Simulation summary

compound; symmetry; case; theory; remark; result
CsY2CAs; P4mm; P substituting for C, 1 in 6; PBEsol; doubtful; "net spin moment of the cell 0.248 μB; largest spin moment on one atom 0.027 μB"
InGaAl2P4; P3m1; neutral Li interstitial, 32-atom cell; HSE06; doubtful; "net spin moment of the cell 0.500 μB; largest spin moment on one atom 0.025 μB"
ScInGaN3; P3m1; neutral N vacancy (next to 3 In and 3 Sc), 24-atom cell; PBEsol; doubtful: the moment doesn't fit the electron count, so bands are partly filled on this k-mesh; "net spin moment of the cell 0.715 μB; largest spin moment on one atom 0.088 μB"
β-silicon nitride; P6_3/m, #176; carbon on the nitrogen site (site 1 of 2), 1 out of 24; PBEsol; -; "net spin moment of the cell 1 μB; largest spin moment on one atom 0.370 μB"
3C-SiC; F-43m; neutral C vacancy, 54-atom cell; PBE+D3(BJ); doubtful: the moment doesn't fit the electron count, so bands are partly filled on this k-mesh; "net spin moment of the cell 0.662 μB; largest spin moment on one atom 0.133 μB"
tetragonal Hf1 O6 Pb2 Ti1; I4mm, #107; bismuth on the lead site, 12.5% Bi doping; LDA+U; -; "net spin moment of the cell 0.926 μB; largest spin moment on one atom 0.390 μB"
orthorhombic Hg2 Mg2 Se1 Te3; Pmm2, #25; antimony on the tellurium site (site 2 of 2), 8.33% Sb doping; HSE06; doubtful: the k-mesh, or the interpolation on it, may be too coarse; "net spin moment of the cell 1 μB; largest spin moment on one atom 0.180 μB"
rhombohedral Ge1 Mg2 O6 Si1; R3, #146; gallium on the silicon site, 1 out of 4; LDA; -; "net spin moment of the cell 0.995 μB; largest spin moment on one atom 0.079 μB"
ScGaAlN3; P3m1; neutral N interstitial, 36-atom cell; PW91; -; "net spin moment of the cell 1 μB; largest spin moment on one atom 0.577 μB"
CrHf2CN2; P3m1; Pb substituting for Hf (next to 3 C and 3 N), 12.5% Pb; HSE06; -; "net spin moment of the cell 10 μB; largest spin moment on one atom 2.443 μB"
trigonal Mo1 Se2 Te2 W1; P3m1, #156; neutral selenium vacancy (site 3 of 4), simulation box of 36 atoms; PBEsol; -; "net spin moment of the cell 0.087 μB; largest spin moment on one atom 0.029 μB"
rutile hafnium dioxide; P4_2/mnm, #136; nitrogen on the oxygen site, 1 out of 16; PBE; -; "net spin moment of the cell 1 μB; largest spin moment on one atom 0.498 μB"
monoclinic Ge1 N4 Si2; Pm, #6; indium on the silicon site (site 3 of 4), 1 out of 8; PBEsol; doubtful; "net spin moment of the cell 0.002 μB; largest spin moment on one atom 0.001 μB"
trigonal Mo1 S3 Se1 W1; P3m1, #156; iron on the molybdenum site, 1 out of 4; LDA; -; "net spin moment of the cell 2 μB; largest spin moment on one atom 1.687 μB"
kalsilite (KAlSiO4); P6_3, #173; neutral aluminum vacancy, simulation box of 42 atoms; PBEsol; -; "net spin moment of the cell 3 μB; largest spin moment on one atom 0.457 μB"
zincblende aluminum nitride; -; neutral nitrogen vacancy, simulation box of 32 atoms; r2SCAN; -; "net spin moment of the cell 0.951 μB; largest spin moment on one atom 0.027 μB"
6H-cadmium(II) iodide; P3m1, #156; selenium on the iodine site (site 3 of 6), 4.17% Se doping; PBE+D3(BJ); -; "net spin moment of the cell 1 μB; largest spin moment on one atom 0.280 μB"
orthorhombic C (carbon); Fmmm, #69; neutral interstitial hydrogen, simulation box of 24 atoms; r2SCAN+rVV10; doubtful; "net spin moment of the cell 0.002 μB; largest spin moment on one atom 0.001 μB"
Janus SnSSe; P3m1; As substituting for Se, 11.1% As; LDA; -; "net spin moment of the cell 0.921 μB; largest spin moment on one atom 0.119 μB"
Sb2S3 (antimony(III) sulfide); -; tin on the antimony site (3-fold site) in a sheet, 1 out of 12; PBEsol; doubtful; "net spin moment of the cell 0.500 μB; largest spin moment on one atom 0.106 μB"
rocksalt barium sulphide; Fm-3m, #225; nitrogen on the sulfur site, 12.5% N doping; PBEsol; -; "net spin moment of the cell 1 μB; largest spin moment on one atom 0.972 μB"
CuPt-ordered Ga2PAs; -; neutral phosphorus vacancy, simulation box of 28 atoms; PBEsol; doubtful; net spin moment of the cell 1.033 μB
tetragonal Mo1 O12 W3; P4, #75; nitrogen on the oxygen site (site 6 of 6), 4.17% N doping; PBEsol; -; "net spin moment of the cell 1 μB; largest spin moment on one atom 0.402 μB"
orthorhombic Al1 As4 Ga3; Pmm2, #25; neutral gallium vacancy (site 2 of 2), simulation box of 32 atoms; PBEsol; doubtful: the moment doesn't fit the electron count, so bands are partly filled on this k-mesh; "net spin moment of the cell 1.888 μB; largest spin moment on one atom 0.103 μB"